DFT results

Formula; Symmetry; System; Theory; Result
SnGe11; P1; -; r²SCAN; "lattice parameter a 4.066 Å; unit-cell edge length b 8.138 Å; c 9.104 Å"
In2Te3; I41md; Hg substituting for In, 1 in 12; r²SCAN; "lattice parameter a 8.111 Å; c 12.77 Å; average distance from the dopant site to its 4 nearest neighbors 2.889 Å; per-atom volume change ΔV/V_0 -0.969 %"